Simulation summary

Formula & Case & Theory & Remark & Bond-averaged Cl-In ICOHP for added Cl atoms with In coordination number 1 [eV] & Mean ICOBI per Cl–In bond, added Cl with 1 In neighbours \\
\hline
Cl/InP(110) with 8.2 Cl atoms nm⁻² adsorbed on the originally clean surface & 1.47 nm² cell & r2SCAN+rVV10 & a rebuilt layer, which a real surface needn't reach; from a provisional projection & -5.49 & 0.82 \\